DFT results

Formula & Symmetry & Method & H Bader charge [e] \\
\hline
H6Li2Ni & Fm-3m & r²SCAN & -0.34 \\
FeH8Sr & I4mm & r²SCAN & -0.26 \\
AsH2Li & P-42_1m & r²SCAN & -0.26 \\
H6NaRh & Amm2 & r²SCAN & -0.19 \\
H13Rh4Sr2 & F-43m & r²SCAN & -0.28 \\
Li3Ni2H10 & Fmmm & r²SCAN & -0.34 \\
H6MgPt & R-3 & r²SCAN & -0.32 \\
CoH5Mn3 & C2/c & r²SCAN & -0.51 \\